Q: What does B3LYP-D4/C-PCM give for the second transition state in the aqueous cleavage of the Si-O bond of Si(CF3)(OH)2-OSiH3 (a cluster model of a low-k film or a silane's monolayer) by HF2⁻ (3 further explicit waters, etchant at 1 mol/L, associative path; at this point: H transfer) (remark: the vibrations don't confirm a saddle)?
A: The d(Si–O) for the bond to the leaving group is 1.880 Å.

Task: estimate the DFT (r2SCAN) result for H replacing F in β-YF3 (on the 8d site with 3 Y + 8 F neighbours at a mean 2.55 Å).
Answer: H–Y nearest-neighbour bond length for charge -3 2.05 Å, H off-site displacement, q = -3 0.93 Å, H–Y nearest-neighbour bond length for charge -4 2.04 Å and H off-site displacement, q = -4 0.95 Å

Task: estimate the hybrid DFT (HSE06) result for Mg replacing Hf complexed with W replacing Hf in ordered Hf0.5Zr0.5O2 [Pc, No. 7] (polar orthorhombic phase, Hf and Zr in alternate (001) planes, charge +1, spin 1/2, about C1 symmetry, nucleus: Zr with 7 O at 2.02 to 2.28 Å, 2.28 Å from the atom with the most spin) (remark: the isotropic part is numerically unsure by about 3 MHz; the isotropic part lacks core polarization).
Answer: A(⁹¹Zr) principal value (smallest in magnitude) 9.69 MHz, intermediate-magnitude principal value of the ⁹¹Zr hyperfine tensor 10.5 MHz and ⁹¹Zr principal hyperfine coupling constant of largest magnitude 10.8 MHz

Task: estimate the DFT-PBEsol result for adsorbed atomic C on the (100) surface of TiN [Fm-3m] (unreconstructed, with the step along [010], on the vicinal (501) surface with terraces 10.5 Å wide, one C per 8.4 Å of step, with C at the step, bonded to 1 Ti of the step's edge and 1 Ti of the step's foot) (remark: not checked against measurements; the surface rearranges with the guest at the step, so a lower structure may exist; on a coarse k-mesh; may be a saddle).
Answer: relative energy ΔE with respect to the preferred site at the step 1.96 eV

Q: What does DFT (r2SCAN) give for an O atom (bonded to 1 In, 1 Ga and 1 Zn; 3.04 Å from the defect) at an O vacancy holding one H (charge +1; as H on metal; the missing O was bonded to 1 In and 2 Ga; nearest metals Ga at 1.9 Å, In at 2.1 Å, Ga at 2.4 Å, Zn at 2.8 Å and In at 3.6 Å) in amorphous mixed oxide of indium, gallium and zinc in the atomic proportions 1:2:1 (remark: not checked against measurements; a learned potential made the glass; without the cell's charged background, about 0.2 eV higher per unit of positive charge; with the core hole its sign may differ)?
A: The initial-state O 1s core-level shift (CLS) from the mean O binding energy in the defect-free film is 0.13 eV and the ΔEB(O 1s, initial state) with respect to the same site in the defect-free cell is 0.53 eV.

Task: estimate the r²SCAN+rVV10 result for the reaction GeH3Cl(g) → GeH3* + Cl* (dissociative adsorption) at the two atoms of one dimer (bare Ge and bare Ge) on H-terminated Ge(001)-(2×1) except at the reaction site (2.56 nm² cell) (remark: not checked against measurements).
Answer: adsorption energy of the reactant before it reacts (negative values mean binding) -0.64 eV and E(product) − E(separated reactants) -2.03 eV

Q: What does ωB97M-V/SMD//B3LYP-D4 give for the aqueous oxidation of the Ge-H bond of Ge(GeH3)2F-H (a cluster model of germanium) by peracetic acid (3 further explicit waters, etchant at 1 mol/L, multistep oxidation) (remark: this method missed its lab check; probably too high, as this functional overestimates saddles with a long O-O bond)?
A: The electronic energy of the second transition state relative to the separated reactants (Ge-O forms, H-O forms, Ge-H breaks and O-O breaks) is 75.2 kJ/mol.

Task: estimate the PBEsol ΔSCF on HSE06 geometries result for a Si atom (bonded to 1 H at 1.49 Å, 2 O at 1.63 Å and 1 Si at 2.44 Å; bonded to the added H; 0.5 Å into the amorphous SiO2 from the Si/SiO2 interface at the channel's upper face) at interstitial H (charge 0; spin moment 1 μB; 1.4 Å into the amorphous SiO2 from the Si/SiO2 interface at the channel's upper face) in a stack of HfO2/SiO2/Si(001) (remark: atoms' shifts narrowly missed their lab check; one small model of the interface; the frozen core made Si's shifts 12% too large in test molecules).
Answer: initial-state component of the Si 2p CLS vs. the same atom in the defect-free cell -0.16 eV and final-state relaxation contribution to the Si 2p BE shift vs. the same atom with no defect 0.22 eV

Task: estimate the r²SCAN-D4/SMD//B3LYP-D4 result for OH⁻ cleavage of Si-C in SiF3-CH2NH2(aq), a cluster model of a low-κ film as made or after plasma (3 further explicit waters, etchant at 1 mol/L, associative path) (remark: this method missed its lab check; the change with temperature is unreliable).
Answer: log10 of the Eyring rate constant per bond (s⁻¹) at 80 °C and 1 M etchant -2.8

Q: What does HSE06 ΔSCF on r²SCAN geometries give for Cu on Zn's site in zinc-blende ZnS [F-43m] (charge -1, atom: S with 3 Zn at 2.30 Å and 1 Cu at 2.31 Å, 2.3 Å from the defect) (remark: such values missed their lab check, which had only other elements)?
A: The S 2p BE shift vs. pristine crystal is -0.75 eV.

Task: estimate the RPBE at r²SCAN's lattice result for Be replacing In in bixbyite In2O3 [Ia-3, No. 206] (charge -1, C1 symmetry).
Answer: mean Be–O distance (defect Be to 3 O neighbours) 1.627 Å

Task: estimate the DFT (r2SCAN) result for the P-4m2 phase of Si3Ge with lead substituted for 2.08% of its silicon atoms (7.5×10²⁰ dopants per cm³) (ordered alloy, periodic array of neutral dopants, site beside 2 Si and 2 Ge, at the undoped r2SCAN lattice, site symmetry mm2, no spin-orbit coupling) (remark: not checked against measurements; another form is close in energy, and other methods may prefer it).
Answer: VBM shift upon doping, with host-core alignment 0.049 eV, Bloch spectral weight of the VB edge 96 %, lead character of the valence band edge 3.7 %, dopant-induced CB edge shift (host-core reference) 0.008 eV, unfolded weight at the conduction band edge Ec 97 % and percentage contribution of lead to the conduction band minimum (CBM) 1.1 %

Q: What does r²SCAN+rVV10 give for the band of the Si-O stretch of O bonded to In and Si (one mode per cell) at the reacting site after the step In-O-H* + HfCl4 → In-O-HfCl3* + HCl (earlier: InMe3 binds at O-H and loses Me as CH4, then H2O replaces the grafted group's Me with OH, releasing CH4 (twice)) on SiO2(101) (α-cristobalite, 4.9 single silanols/nm²) (1.6 nm² cell) (remark: not checked against measurements; the product may have lower forms)?
A: The IR intensity per cell with the field normal to the surface is 160 km/mol.

Q: What does LAK on r²SCAN geometries give for a Ga atom (bonded to 4 O; 2.97 Å from the defect) at interstitial H (charge -1; as a hydroxyl; nearest metals Zn at 2.3 Å, Zn at 2.4 Å, In at 3.0 Å, Ga at 3.0 Å and In at 3.0 Å) in a-InGaZnO4 obtained at a quenching rate of 270 K ps⁻¹ (remark: such values missed their lab check; a learned potential made the glass; metals trap two of the electrons, and in HSE06 such forms are almost never as stable as charge +1)?
A: The C_Q (e²qQ/h) of ⁷¹Ga is 15.5 MHz.

Task: estimate the r²SCAN-D4//ωB97X-D3(BJ) result for the pre-reactive complex for the protonolysis reaction B(CH3)3 + N2H4 → B(CH3)2(NHNH2) + CH4 in the gas phase (singlet) (remark: not checked against measurements).
Answer: enthalpy change from the free reactants at 298 K -76.9 kJ mol⁻¹

Q: What does transition-state theory on r²SCAN+rVV10 give for the reaction Nb-O + NH3 → Nb-NH2 + H-O of one molecule with one Nb-O bond in glassy Nb2O5 (at one 2 Å bond picked as typical, with the attacked Nb bonded to 6 O, and the leaving O to 2 Nb at an angle of 148° to the bond) (remark: not checked against measurements; a learned potential made the glass; other bonds change too; the search is unsure in glasses with a metal; the attacked bond doesn't fully break; no tunnelling or back reaction)?
A: The log10 of the reaction rate per bond in s⁻¹ at 400 °C, in equilibrium with the gas at 1 bar is -6.3 and the log10 of the reaction rate per bond in s⁻¹ at 900 °C, in equilibrium with the gas at 1 bar is -1.7.

Q: What does PBEsol on HSE06 geometries give for F on O's site next to Zn on Al's site in α-Al2O3 [R-3c] (charge +1, spin 1/2, about C1 symmetry, nucleus: Al with 6 O at 1.85 to 1.95 Å, 1.95 Å from the atom with the most spin) (remark: the isotropic part lacks core polarization)?
A: The a_iso(²⁷Al) is -11.2 MHz and the ²⁷Al dipolar hyperfine coupling b (A∥ = a_iso + 2b) is 0.56 MHz.

Q: What does PBEsol on rescaled r²SCAN geometries give for P migration by the interstitial mechanism in IrO2 [P42/mnm] (remark: not checked against measurements; reaching this path from the most stable site may cost more)?
A: The activation energy for migration along [001] neglecting zero-point energy is 1.53 eV and the migration energy Em along [001] including r2SCAN ZPE is 1.45 eV.

Task: estimate the LC-ωPBE-D3(BJ)/SMD//B3LYP-D4 result for neutral hydrolysis of the Si–O bond in the Ti silicate model cluster Si(OH)3-OTi(OH)3 in water (3 further explicit waters, in pure water, associative path) (remark: this method missed its lab check; the metal has fewer neighbors than in many solids, so may react far more easily than its film; the metal may hold too few waters; forms with a further bridge, which can be much lower, were left out).
Answer: overall free-energy barrier ΔG‡ (25 °C, largest climb from the reactants or any earlier minimum) 60.5 kJ mol⁻¹ and log10(k_Eyring/s⁻¹) per bond at 25 °C in pure water 2.2

Q: What does DFT (LDA) give for polar orthorhombic (Pca21) Hf0.5Zr0.5O2 with Ca on 3.12% of the cation sites and W on 3.12% of the cation sites (stress-free, one quasi-random Hf15Zr15CaWO64 cell, uniform polarization reversal with the polar and spacer layers swapping roles) (remark: not checked against measurements)?
A: The energy barrier for polarization reversal is 47.4 meV per formula unit, the energy of the switched state referenced to the as-built state, dopants staying on the same sites is -0.2 meV per formula unit and the spontaneous polarization Ps (half the switched charge along c) is 56.0 μC/cm2.

Q: What does G0W0@ωB97X-D3(BJ)//ωB97X-D3(BJ) give for gaseous MgEt(NH2) (name: amido(ethyl)magnesium)?
A: The electron binding energy of occupied level 1, numbered downward from the highest with degenerate levels taken together is 8.8 eV.

Q: What does CCSD(T)//ωB97X-D3(BJ) give for the gas-phase ligand exchange SiH2(CH3)(N(CH3)2) + BH3 → SiH3N(CH3)2 + BH2CH3 (remark: not checked against measurements)?
A: The enthalpy barrier at 298 K with respect to the free reactants on the singlet potential energy surface is 33.7 kJ mol⁻¹.

Task: estimate the DD-PBE0 + transition-state theory with r²SCAN prefactors result for O_i in a-In-Ga-O (In:Ga = 2:1) (mean over sites) (remark: a learned potential made the glass; not checked against measurements; it may sooner change its charge at some sites; a lower hop is often missed).
Answer: log₁₀ of the minimum-barrier hop rate (per s) of the spare O²⁻ ion, charge -2, at 100 °C 2.1, log₁₀ of the minimum-barrier hop rate (per s) of the spare O²⁻ ion, charge -2, at 250 °C 5.3 and log₁₀ of the minimum-barrier hop rate (per s) of the spare O²⁻ ion, charge -2, at 400 °C 7.0

Task: estimate the PBE0-D3(BJ) on r²SCAN+rVV10 geometries result for one Ne atom in amorphous Y2Si2O7 (at one cell's lowest site, centred 2.5 Å from the nearest atom of the undisturbed glass, closest contact Ne to O 2.59 Å) (remark: not checked against measurements; a learned potential made the glass).
Answer: gas insertion energy E_ins (w.r.t. the free gas, negative for binding) 0.14 eV

Task: estimate the harmonic transition-state theory on rev-vdW-DF2 result for the reaction Rh(CH2CHCH2)* → Rh* + CH2CHCH2* on Si-terminated MnP-type RhSi(011) (axes b < a < c) precovered with 15.2 Si per nm² (1.58 nm² cell) (remark: this method missed its lab check on clean surfaces' barriers; the saddle has no imaginary mode on a rigid slab; the surface itself rearranges).
Answer: 200 °C forward rate constant, log10(k/s⁻¹) 8.1, 300 °C forward rate constant, log10(k/s⁻¹) 9.0, 400 °C forward rate constant, log10(k/s⁻¹) 9.6 and log10 of the site-normalized backward rate constant in s⁻¹ at unit coverages, 300 °C 9.0

Q: What does HSE06 on r²SCAN+rVV10 geometries give for Al0.75Sc0.25N (wurtzite), Si content 6.25% of cation sites, compensating cation vacancies 2.08% of cation sites ((0001) film at -3% biaxial strain, one quasi-random Al32Sc12Si3N48 cell, lowest unconstrained path found for polarization reversal in 48 formula units)?
A: The calculated bandgap energy (at the transition state) is 3.7 eV.

Task: estimate the ωB97M-V/C-PCM//B3LYP-D4 result for the cleavage of the Si-O bond of SiF3-OPO(OH)2, a phosphosilicate-glass cluster model, by H2O with the help of H3PO4, in aqueous solution (3 further explicit waters, etchant at 1 mol/L, associative path) (remark: this method missed its lab check).
Answer: overall free-energy barrier ΔG‡ (25 °C, largest climb from the reactants or any earlier minimum, even an off-pathway one) 59.0 kJ mol⁻¹ and log10 of the Eyring rate constant per bond (s⁻¹) at 25 °C and 1 M etchant 2.5

Task: estimate the DFT (r2SCAN) result for diffusion of interstitial Be in Ta2C [P-3m1, No. 164].
Answer: Bader charge on Be in the most stable configuration -0.20 e, Be magnetic moment in the lowest-energy configuration 0 μB, ground-state relaxation volume 8.4 Å³, closest Be-Ta contact in the lowest-energy structure 2.26 Å and closest Be-C contact in the lowest-energy structure 2.50 Å

Task: estimate the DD-RSH-CAM result for Al on C's site in Si2CN4 [Aea2] (remark: the carriers may be the host's own; a charge may not be stable; this method missed its lab check).
Answer: lower limit of the stable charge states -3 e

Q: What does r²SCAN+rVV10//rev-vdW-DF2 give for the reaction Ru(dmbd)(CO)3(g) + 17/3 O3(g) → Ru(s) + 6 CO2(g) + 3 CO(g) + 5 H2O(g) (dmbd: 2,3-dimethylbutadiene) (remark: this method missed its lab check, putting depositions too far uphill)?
A: The ZPE-uncorrected reaction energy (electronic energies only) is -41.94 eV, the reaction Gibbs energy at 200 °C with all gaseous species at partial pressures of 1 bar is -46.78 eV, the reaction Gibbs energy at 300 °C with all gaseous species at partial pressures of 1 bar is -47.80 eV and the reaction Gibbs energy at 400 °C with all gaseous species at partial pressures of 1 bar is -48.80 eV.

Q: What does LAK on r²SCAN geometries give for an O atom (bonded to 3 In; 3.78 Å from the defect) at interstitial H (charge -1; as H on metal; nearest metals Ga at 1.6 Å, In at 2.8 Å, In at 3.1 Å, In at 3.3 Å and Ga at 3.3 Å) in amorphous mixed oxide of indium, gallium and zinc in the atomic proportions 4:1:1 (remark: such values missed their lab check; a learned potential made the glass; usually not the lowest form at this charge)?
A: The C_Q(¹⁷O) is -2.04 MHz.

Task: estimate the binary-encounter-Bethe (BEB) theory on Hartree-Fock orbitals with an ωB97M-V threshold result for gaseous MgPhCl (name: chloro(phenyl)magnesium) (remark: not checked against measurements).
Answer: total electron-impact ionization cross section at 70 eV 18.4 Å², total electron-impact ionization cross section at 100 eV 17.6 Å², total electron-impact ionization cross section at 200 eV 13.7 Å², total electron-impact ionization cross section at 500 eV 7.87 Å² and total electron-impact ionization cross section at 1000 eV 4.74 Å²